CaNi4O8 (R-3m), (01-12) surface, outermost layer O, subsurface O and 2 Ni, from the bulk band edges by r²SCAN+U → valence band maximum below the vacuum level 6.58 eV